DFT results

With r2SCAN+rVV10, we obtain for MgHgSe2 (space group I-42d) a V/N of 27 Å³/atom. Calculations on MnAgZn2 (space group P4/mmm) with r²SCAN yield a number of electrons in occupied 3d states per Mn atom of 5.7, a DOS-weighted average of E − EF over occupied Mn 3d states of -3.12 eV, a number of electrons in occupied 4d states per Ag atom of 9.9, a DOS-weighted average of E − EF over occupied Ag 4d states of -5.30 eV, a number of electrons in occupied 3d states per Zn atom of 10 and a DOS-weighted average of E − EF over occupied Zn 3d states of -7.66 eV. With r²SCAN, we obtain for V6MoCr5 (space group Cmmm) a slope of ln(magnetic moment) vs. ln(volume) of 5.42 and a K of 129 GPa. Calculations on LaScTiIr2 (space group I-4m2) with r²SCAN yield a reflectance (λ = 450 nm) of 46 %, a reflectance (λ = 550 nm) of 50 %, a reflectance (λ = 633 nm) of 48 % and a reflectance (λ = 650 nm) of 50 %.